Computed values

r2SCAN gives a TaN(001)/a-HfO$_2$/TaN(001) stack with 4.8 × 10¹⁴ cm⁻² of additional O (interface number 1) (remark: one small model of the interface; the same calculation in HSE06 failed its lab check on electron barriers) a barrier for holes between the metal Fermi level and the oxide valence band edge of 3.12 eV.

ωB97M-V//ωB97X-D3(BJ) predicts that the gas-phase dissociative ionization e⁻ + P(OMe)2 → P(OMe) + OCH3⁺ (rearranged) + 2 e⁻ (remark: not checked against measurements) has a 0 K thermochemical threshold energy of 10.80 eV.

PBE0-D3(BJ)//ωB97X-D3(BJ) gives gaseous Si2F6 (name: hexafluorodisilane) (remark: not checked against measurements) a first VDE of the corresponding monoanion of 2.44 eV.

r2SCAN gives monoclinic (P21/c) Hf0.5Zr0.5O2 with Mo on 12.5% of the cation sites and compensating vacancies on 6.25% of the cation sites (stress-free, one quasi-random Zr14Hf12Mo4O64 cell) (remark: not checked against measurements) a shortest axis of the pseudocubic unit cell of 5.096 Å, an intermediate pseudo-cubic cell parameter of 5.179 Å and a largest of the three pseudocubic cell lengths of 5.341 Å.

r2SCAN+rVV10 predicts that polar orthorhombic (Pca21) HfO$_2$ (film orientation (111), biaxial strain -1%, switching mode uniform, path via tetragonal) has a volume per cation site at the transition state of 32.96 Å^3 and a calculated bandgap energy (at the transition state) of 5.29 eV.

HSE06 gives lithium on the carbon site (Li$_\text{C}$) in 4H-carborundum (lattice site of multiplicity 2 and Wyckoff letter a, bonded to 4 Si, bond lengths averaging 1.89 Å) (remark: a further charge may be stable) a highest stable charge state of 3 e and a lowest stable net charge of -1 e.

optB88-vdW//rev-vdW-DF2 predicts that B/Co(0001) adlayer system with atomic B (supercell area of 0.85 nm²) (remark: not checked against measurements; may be far too high, as forms that rebuild the surface were set aside) has an average formation energy per adsorbate at a coverage of 9.4 nm⁻², relative to gas-phase BH$_3$ and H$_2$ of -0.96 eV.

rev-vdW-DF2 gives Ni5Al3 (space group Cmmm) a nearest-neighbour Al-Al distance of 2.804 Å, a nearest Al–Ni separation of 2.386 Å and a nearest-neighbour Ni-Ni distance of 2.493 Å.

RPBE ΔSCF on r2SCAN+rVV10 geometries gives a surface Ru atom (bonded to 6 Al and 4 Ru, and to 2 I and Ti of the adsorbate; 0.4 Å above the adsorbate-free surface's top heavy atom) beside intact adsorbed TiI4 on bare RuAl(110) (coverage 1.00 per nm²) (remark: its lab check passed, but had no case like this; partly dissociated, with a bond stretched by over 18%; at best metastable, as a reacted form is lower) a Ru 3d5/2 relative binding energy (substrate line set to zero) of 0.36 eV.

optB86b-vdW on r2SCAN geometries gives Al$_\text{i}$ migration in ditungsten nitride (space group I4$_1$/amd, tetragonal) (remark: not checked against measurements; the host's order may not be its lowest; a lower, wholly distorted structure isn't counted) a migration energy for three-dimensional diffusion of 1.15 eV, a solution energy at the highest saddle point, relative to bulk Al of 7.25 eV, an energy of the true interstitial relative to the lowest-energy configuration, in which it occupies a host site of 0.16 eV and an E$_m$ for the direct interstitial mechanism, solute never residing on a host site of 0.99 eV.

transition-state theory with Eckart tunneling on PBE0-D3(BJ)//ωB97X-D3(BJ) gives the gas-phase oxidative addition Ir(EtCp) + CH4 → IrH(EtCp)(CH3) (remark: the same calculation in ωB97M-V missed its lab check on rates; needs a change of spin, so may be far slower; overstated, as the saddle lies below the reactants; may be far slower at low pressure; strong spin-orbit coupling is left out) a log10 of the singlet-channel high-pressure limiting rate coefficient in cm³ molecule⁻¹ s⁻¹ at 100 °C of -9.2, a log10 of the singlet-channel high-pressure limiting rate coefficient in cm³ molecule⁻¹ s⁻¹ at 200 °C of -9.2, a log10 of the singlet-channel high-pressure limiting rate coefficient in cm³ molecule⁻¹ s⁻¹ at 300 °C of -9.4 and a log10 of the singlet-channel high-pressure limiting rate coefficient in cm³ molecule⁻¹ s⁻¹ at 400 °C of -9.8.

r2SCAN+rVV10 gives a nickel interstitial defect (Ni$_\text{i}$) in h-boron nitride (space group P6$_3$/mmc, hexagonal) a Q$_{Bader}$(Ni), q = +2 of 1.05 e, a Q$_{Bader}$(Ni), q = +1 of 0.70 e, a Q$_{Bader}$(Ni), q = 0 of 0.30 e and a Q$_{Bader}$(Ni), q = -2 of -0.22 e.